Computed values

At the rev-vdW-DF2//r2SCAN+rVV10 level, the etch step (*O)SiF3 + H2S(g) → *OH + SiF3(SH)(g) (H2S breaking the last Si-O back bond; once the site has reacted with 2 HF) on amorphous SiO2 with 4.1 OH per nm² (at the Si that starts bonded to F at 1.56, F at 1.57, F at 1.57 and O at 1.60 Å, whose 1.60 Å bond breaks, 1.45 nm² cell) (remark: not checked against measurements; a better way to the gas may need less; one patch of a glass that a learned potential made; one site of one small amorphous model; the surface is metastable, as it has a lower form) shows a desorption energy E_des of the volatile product of 0.46 eV.